Task: estimate the LAK on r2SCAN geometries result for an O atom (bonded to 2 Ga and 1 Zn; 3.70 Å from the defect) at interstitial H (charge +1; as a hydroxyl; nearest metals Ga at 2.4 Å, Ga at 2.5 Å, Zn at 2.7 Å, Ga at 3.0 Å and Ga at 3.1 Å) in amorphous InGaZnO4 (a-InGaZnO4) (remark: such values missed their lab check; a learned potential made the glass).
Answer: NQCC C_Q for ¹⁷O 5.12 MHz